Computed values

Sc3OsZn2 in #65 was studied in r2SCAN meta-GGA, where its absorption cross section per unit volume of a small sphere in water from 400 to 700 nm equals 12 μm²/μm³ and its absorption cross section per unit volume of a small sphere in water from 700 to 1350 nm equals 8.6 μm²/μm³.